Calculated properties

hybrid DFT (HSE06) run on ordered GeS0.5Te0.5(100) slab [P21/m], 11.5-Å-thick slab finished: mean nearest-neighbour distance = 2.528 Å, z_max − z_min of the slab's atomic positions = 9.160 Å, minimum distance between any two atoms = 2.349 Å
DFT-PBEsol run on Pd12InSb3 [P4/mmm], tin incorporated on the antimony sublattice (Sn_Sb) (site 1 of 2), 1 in every 6 substituted finished: electronic density of states near the Fermi level (within about 0.4 eV) = 0.394 states/eV per atom